{"formula": "Mo-site-doped 2H-MoSe2 (P63/mmc) with an atomic ratio Tc/(Mo + Tc) of 4.17% (6.7×10²⁰ cm⁻³)", "case": "bulk, supercell with neutral dopants, fixed undoped r2SCAN+rVV10 lattice, Wyckoff site symmetry mm2, spin-orbit coupling omitted", "xc": "TASK on r²SCAN+rVV10 geometries", "remark": "not checked against measurements; another form is close in energy, and other methods may prefer it", "theoretical mean energy of the majority-spin Tc d level in the gap (above the valence band edge) [eV]": 0.75, "theoretical bottom of the majority-spin Tc d level in the gap (above the valence band edge) [eV]": 0.60, "theoretical top of the majority-spin Tc d level in the gap (above the valence band edge) [eV]": 0.82, "filling of the majority-spin Tc d level in the gap [%]": 100, "share on Tc of the majority-spin Tc d level in the gap [%]": 29}